## aqueous-phase [RuF(OH)3(H2O)2]−, octahedral, one unpaired electron
ωB97M-V/SMD//B3LYP-D4 with no outer waters results
highest occupied orbital eigenvalue εH: -7.805 eV
LUMO level (possibly a diffuse orbital): 0.722 eV
continuum-model energy of solvation: -414.6 kJ mol⁻¹
total dipole moment (COM origin): 11.25 D

## water-solvated C2H5NO2, singlet, protonated at O on N and amide N; ligand, in any protonation state: acetohydroxamate
ωB97M-V/SMD//B3LYP-D4 with no outer waters results
highest occupied orbital eigenvalue εH: -9.437 eV
LUMO level (possibly a diffuse orbital): 1.103 eV
continuum-model energy of solvation: -39.8 kJ mol⁻¹
total dipole μ_tot: 4.94 D

## aqueous-phase [Sb(HPO4)(OH)2(H2O)]−, seesaw, singlet, ligand bound by 1 phosphoryl O, protonated at phosphoryl O; ligand, in any protonation state: phosphate
ωB97M-V/SMD//B3LYP-D4 with no outer waters results
highest occupied orbital eigenvalue εH: -9.867 eV
LUMO level (possibly a diffuse orbital): 0.856 eV
continuum-model energy of solvation: -417.2 kJ mol⁻¹
total dipole moment (COM origin): 24.47 D

## aqueous-phase [Fe(C3H2O4)2(H2O)2]−, octahedral, sextet, ligand bound by 4 carboxyl O; ligand, in any protonation state: malonate
ωB97M-V/SMD//B3LYP-D4 with no outer waters results
highest occupied orbital eigenvalue εH: -9.901 eV
LUMO level (possibly a diffuse orbital): -1.080 eV
continuum-model energy of solvation: -364.6 kJ mol⁻¹
total dipole moment (COM origin): 14.38 D

## [Bi(C6H4O2)(H2O)3]+ in aqueous media, roughly square pyramidal, singlet, ligand bound by 2 phenolic O; ligand, in any protonation state: catecholate
ωB97M-V/SMD//B3LYP-D4 with no outer waters results
highest occupied orbital eigenvalue εH: -7.902 eV
LUMO level (possibly a diffuse orbital): 0.449 eV
continuum-model energy of solvation: -374.4 kJ mol⁻¹
total dipole moment (COM origin): 12.70 D

## [Hf(H2PO2)(OH)3(H2O)2] species in an aqueous medium, distorted octahedral, singlet, ligand bound by 1 O; ligand, in any protonation state: hypophosphite
ωB97M-V/SMD//B3LYP-D4 with no outer waters results
highest occupied orbital eigenvalue εH: -10.625 eV
LUMO level (possibly a diffuse orbital): 0.668 eV
continuum-model energy of solvation: -170.5 kJ mol⁻¹
total dipole μ_tot: 10.33 D

## aqueous-phase [Ge(C3H2O4)(OH)3(H2O)]−, distorted octahedral, singlet, ligand bound by 2 carboxyl O; ligand, in any protonation state: malonate
ωB97M-V/SMD//B3LYP-D4 with no outer waters results
highest occupied orbital eigenvalue εH: -10.093 eV
LUMO level (possibly a diffuse orbital): 0.687 eV
continuum-model energy of solvation: -293.7 kJ mol⁻¹
total dipole moment (COM origin): 7.10 D

## aqueous [Ti(C2H7O7P2)(OH)(H2O)3]²⁺, octahedral, singlet, ligand bound by 2 phosphoryl O, protonated at alcohol O and phosphoryl O ×3; ligand, in any protonation state: 1-hydroxyethane-1,1-diphosphonate
ωB97M-V/SMD//B3LYP-D4 with no outer waters results
highest occupied orbital eigenvalue εH: -10.808 eV
LUMO level (possibly a diffuse orbital): -1.123 eV
continuum-model energy of solvation: -905.4 kJ mol⁻¹
total dipole moment (COM origin): 20.06 D

## [Ga(C2H3N3)(OH)(H2O)4]2+ in water, octahedral, singlet, ligand bound by 1 ring N, protonated at ring N; ligand, in any protonation state: 1,2,4-triazole
ωB97M-V/SMD//B3LYP-D4 with no outer waters results
highest occupied orbital eigenvalue εH: -10.880 eV
LUMO level (possibly a diffuse orbital): 0.296 eV
continuum-model energy of solvation: -872.3 kJ mol⁻¹
total dipole moment (COM origin): 4.91 D

## [HfF2(H2O)6]2+ in water, triangular dodecahedron, spin multiplicity 1
ωB97M-V/SMD//B3LYP-D4 with no outer waters results
highest occupied orbital eigenvalue εH: -12.777 eV
LUMO level (possibly a diffuse orbital): 0.356 eV
continuum-model energy of solvation: -1036.2 kJ mol⁻¹
total dipole moment (COM origin): 19.02 D

## aqueous [In(NO3)(OH)(H2O)4]⁺, octahedral, singlet, ligand bound by 1 O; ligand, in any protonation state: nitrate
ωB97M-V/SMD//B3LYP-D4 with no outer waters results
highest occupied orbital eigenvalue εH: -10.812 eV
LUMO level (possibly a diffuse orbital): 0.072 eV
continuum-model energy of solvation: -401.4 kJ mol⁻¹
total dipole moment (COM origin): 6.55 D

## aqueous C4H13N3, singlet; ligand, in any protonation state: diethylenetriamine
ωB97M-V/SMD//B3LYP-D4 with no outer waters results
highest occupied orbital eigenvalue εH: -8.738 eV
LUMO level (possibly a diffuse orbital): 1.395 eV
continuum-model energy of solvation: -45.1 kJ mol⁻¹
total dipole μ_tot: 3.00 D

## [Co(C3H3NS)(H2O)5]2+ in water, octahedral, quartet, ligand bound by 1 ring N; ligand, in any protonation state: thiazole
ωB97M-V/SMD//B3LYP-D4 with no outer waters results
highest occupied orbital eigenvalue εH: -9.835 eV
LUMO level (possibly a diffuse orbital): 0.385 eV
continuum-model energy of solvation: -847.4 kJ mol⁻¹
total dipole moment (COM origin): 14.01 D

## aqueous C6H5O3⁻, singlet; ligand, in any protonation state: maltolate
ωB97M-V/SMD//B3LYP-D4 with no outer waters results
highest occupied orbital eigenvalue εH: -7.377 eV
LUMO level (possibly a diffuse orbital): 1.090 eV
continuum-model energy of solvation: -294.1 kJ mol⁻¹
total dipole moment (COM origin): 13.27 D

## [Cd(C4H4O6)(H2O)5] species in an aqueous medium, capped trigonal prismatic, singlet, ligand bound by 1 alcohol OH and 1 carboxyl O, protonated at alcohol O and coordinated alcohol O; ligand, in any protonation state: L-tartrate
ωB97M-V/SMD//B3LYP-D4 with no outer waters results
highest occupied orbital eigenvalue εH: -9.775 eV
LUMO level (possibly a diffuse orbital): 0.422 eV
continuum-model energy of solvation: -345.7 kJ mol⁻¹
total dipole μ_tot: 26.69 D

## [TiO(C3H2O4)(H2O)3] species in an aqueous medium, distorted octahedral, singlet, ligand bound by 2 carboxyl O; ligand, in any protonation state: malonate
ωB97M-V/SMD//B3LYP-D4 with no outer waters results
highest occupied orbital eigenvalue εH: -10.166 eV
LUMO level (possibly a diffuse orbital): 0.431 eV
continuum-model energy of solvation: -258.3 kJ mol⁻¹
total dipole μ_tot: 18.73 D